Simulation summary

[r2SCAN+rVV10] TaW2B4 (Immm): ρ_calc = 14.39 g/cc, energy above the lowest-energy combination of other phases = 26 meV/atom, E_coh = 7.71 eV per atom, DOS at the Fermi level = 0.29 per eV per atom
[r2SCAN+U] triclinic Cr2Li4O16Ti3V3 (P1, triclinic): ρ_calc = 3.94 g/cc, energy above the lowest-energy combination of other phases = 4 meV/atom
[r2SCAN+rVV10] tetragonal OSZr (P4/nmm, tetragonal): ρ_calc = 5.64 g/cc, energy above the lowest-energy combination of other phases = 8 meV/atom, E_coh = 6.81 eV per atom [measured: OSZr (cubic, P213): density = 4.87 g/cm³]
[DFT (PBEsol)] monoclinic yttrium zirconium nitride (Y2Zr2N3) (C2/m, monoclinic): ρ_calc = 6.32 g/cc, energy above the lowest-energy combination of other phases = 17 meV/atom, DOS at the Fermi level = 0.36 per eV per atom
[r2SCAN+rVV10] tetragonal cadmium zinc telluride (CdZnTe2) (P-4m2, tetragonal): ρ_calc = 5.76 g/cc, energy above the lowest-energy combination of other phases = 12 meV/atom, E_coh = 2.52 eV per atom
[r2SCAN meta-GGA] Hf2CuGe2 (C2/m): ρ_calc = 11.29 g/cc, energy above the lowest-energy combination of other phases = 20 meV/atom, E_coh = 5.50 eV per atom, DOS at the Fermi level = 0.37 per eV per atom
[r2SCAN meta-GGA] monoclinic SbSc6Se5 (C2/m, monoclinic): ρ_calc = 5.13 g/cc, energy above the lowest-energy combination of other phases = 41 meV/atom, E_coh = 4.96 eV per atom, DOS at the Fermi level = 0.55 per eV per atom
[r2SCAN meta-GGA] AlB2-type B2Ca: ρ_calc = 2.80 g/cc, E_coh = 5.03 eV per atom, DOS at the Fermi level = 0.294 per eV per atom
[r2SCAN meta-GGA] NbGa3 (I4/mmm): ρ_calc = 8.00 g/cc, energy above the lowest-energy combination of other phases = -21 meV/atom, E_coh = 4.09 eV per atom, DOS at the Fermi level = 0.15 per eV per atom
[r2SCAN meta-GGA] Heusler AlCrFe2: ρ_calc = 6.57 g/cc, energy above the lowest-energy combination of other phases = 178 meV/atom, E_coh = 4.10 eV per atom, DOS at the Fermi level = 0.60 per eV per atom
[r2SCAN+rVV10] rhombohedral NdOPZn (R-3m, rhombohedral): ρ_calc = 6.05 g/cc, energy above the lowest-energy combination of other phases = -98 meV/atom
[r2SCAN meta-GGA] rock-salt YTe (Fm-3m): ρ_calc = 6.14 g/cc, E_coh = 4.71 eV per atom, DOS at the Fermi level = 0.573 per eV per atom
[HSEsol] triclinic Hg8OS15Sr8 (P1, triclinic): ρ_calc = 5.47 g/cc
[r2SCAN meta-GGA] tetragonal rubidium zinc antimonide (RbZn2Sb2) (I4/mmm, tetragonal): ρ_calc = 5.27 g/cc, energy above the lowest-energy combination of other phases = -3 meV/atom, E_coh = 2.10 eV per atom, DOS at the Fermi level = 0.21 per eV per atom
[r2SCAN+rVV10] triclinic ZnC6O3NH14Cl (P-1, triclinic): ρ_calc = 1.86 g/cc, energy above the lowest-energy combination of other phases = 157 meV/atom, E_coh = 4.12 eV per atom
[r2SCAN+rVV10] tetragonal Br5Cs2NbSe (I4mm, tetragonal): ρ_calc = 4.59 g/cc, energy above the lowest-energy combination of other phases = -1 meV/atom, E_coh = 3.56 eV per atom